DFT results

Compound, Case, Method, Remark, Segregation energy from its most stable site in bulk Cu (negative if bound) (most stable site) [eV]
C-decorated Σ5(001) twist GB in fcc-Cu, solute coverage 1.56 atoms/nm², r2SCAN meta-GGA, this method missed its lab check, -0.87